Simulation summary

Q: What does r²SCAN give for sodium dichromate(001) surface [No. 2] (Na-terminated, with Na and 3 O beneath and, on the other side, Na-terminated, with NaO beneath)?
A: The mean surface excess energy per unit area is 0.30 J m⁻² and the mean tensile surface stress averaged over in-plane directions is 0.1 N/m.

Task: estimate the r2SCAN with HSE06 band edges result for Al_Ge in Ga2GeO5 [No. 63] (remark: further charges may be stable).
Answer: no-phonon line energy for electron trapping by the defect in charge state 0 3.16 eV, reorganization energy for electron capture by the q = 0 defect 1.37 eV, mean phonon energy E_ph for capture of an electron by the 0 charge state 60 meV, lower limit of the Huang-Rhys parameter for electron capture at q = 0 22.9, classical activation energy for non-radiative electron capture by a centre of charge 0 0.58 eV and E_em (radiative e⁻ capture, initial charge 0) 1.79 eV

Task: estimate the r²SCAN result for Ca5In2N4(010) surface [No. 64] (terminated by a half-occupied layer of Ca, with InN beneath).
Answer: surface energy σ 1.09 J m⁻²

Task: estimate the r²SCAN result for B2InO6Y(0001) surface [No. 148] (terminated by a half-occupied layer of In, with BO3 beneath).
Answer: outward shift δz of outer In atoms with respect to mid-slab -1.27 angstrom

Q: What does r2SCAN+rVV10 with HSE06 band edges give for Sb_Te in potassium tritelluride [No. 62] (crystallographic site 4c, frac. coords. [0.38, 0.25, 0.19]) (remark: further charges may be stable)?
A: The number of unpaired electrons per defect of charge 0 is 1 and the number of unpaired electrons per defect of charge -1 is 0.00.

Task: estimate the r²SCAN result for Al on Hf's site next to Al on Hf's site in monoclinic HfO2 [P21/c].
Answer: lowest calculated energy vs. the NN pair (charge -2, separation 4.54 Å) 0.03 eV

Q: What does r2SCAN with HSE06 band edges give for Sn on Ga's site in Ga2S3 [Imm2]?
A: The spectral width of the emission at T = 300 K (h⁺ capture, initial q = 0) is 0.52 eV.

Task: estimate the r2SCAN with HSE06 band edges result for Tm on Ca's site in CaMgGe [Pnma] (in the growth that favours it most) (remark: further charges may be stable).
Answer: defect formation energy at the valence band maximum (q = +1) 0.26 eV and defect formation energy at the valence band maximum (q = 0) 0.54 eV

Task: estimate the r2SCAN with HSE06 band edges result for N vacancy in Ba5Si2N6 [P212121] (site 4a at 0.16 0.74 0.71, in equilibrium with the phases into which the crystal would decompose) (remark: further charges may be stable).
Answer: formation energy ΔE_f with the Fermi level at the center of the bandgap 1.72 eV

Q: What does r2SCAN with HSE06 band edges give for N_O in potassium beryllium phosphate [No. 33] (Wyck. 4a, frac. coords. 0.25 0.04 0.23, most defect-favoring growth limit)?
A: The formation energy ΔE_f with the Fermi level at the center of the bandgap is 1.92 eV.

Q: What does r2SCAN with HSE06 band edges give for As_Ge in chalcopyrite zinc germanium arsenide [No. 122] (at the defect's most favorable μ limit)?
A: The formation energy ΔE_f with the Fermi level at the center of the bandgap is 0.79 eV.

Q: What does r2SCAN with HSE06 band edges give for Ag_Ge in zinc-blende Ge0.5Si0.5 [No. 216] (remark: further charges may be stable)?
A: The number of unpaired electrons per defect of charge 0 is 1 and the number of unpaired electrons per defect of charge -1 is 0.00.

Q: What does HSE06 give for O_N in N2Si [No. 205]?
A: The charge-state transition level (0/+1) referenced to the VBM is 1.85 eV, the charge-state transition level (0/+1) under the CBM is 4.89 eV, the charge-state transition level (-1/0) referenced to the VBM is 2.38 eV and the charge-state transition level (-1/0) under the CBM is 4.35 eV.

Q: What does r2SCAN+rVV10 with HSE06 band edges give for Fe_Si in SSeSi [No. 14] (at the defect's most favorable μ limit)?
A: The defect formation energy at the valence band maximum (q = +2) is 1.61 eV, the defect formation energy at the valence band maximum (q = +1) is 1.01 eV, the defect formation energy at the valence band maximum (q = 0) is 1.39 eV, the defect formation energy at the valence band maximum (q = -1) is 2.65 eV, the defect formation energy at the valence band maximum (q = -2) is 5.80 eV and the defect formation energy at the valence band maximum (q = -3) is 9.96 eV.

Q: What does r2SCAN+rVV10 give for GePdS2Se(20-1) surface [No. 12] (Se-terminated, with Pd beneath, from the bulk band edges)?
A: The E_vac − E_CBM is 4.61 eV.

Q: What does HSE06 give for V_S in wurtzite zinc sulfide (remark: further charges may be stable)?
A: The charge-state transition level (0/+2) referenced to the VBM is 1.56 eV, the charge-state transition level (0/+2) under the CBM is 1.88 eV, the charge-state transition level (-2/0) referenced to the VBM is 3.19 eV and the charge-state transition level (-2/0) under the CBM is 0.24 eV.